Compound  Symmetry  Method  Remark  Result
Hf4SbN4Te(0 0 1) surface  P2/m  r2SCAN  -  surface energy γ 0.84 J m-2
BaAuSb  F-43m  r2SCANh  -  calculated density 7.86 g/cm^3; decomposition energy ΔE_d (compound minus competing phases) 282 meV atom⁻¹
NaNbO3  P212121  DD-RSH-CAM with spin-orbit coupling  -  computed DD-RSH-CAM minimum direct gap minus fundamental gap 0.00 eV
Sn3GaCuMgAs6(0 0 1) surface  P2_1  r2SCAN  on (001), with the saddle 0.50 eV below the gas  r2SCAN H2O(g) dissociative chemisorption barrier 0.00 eV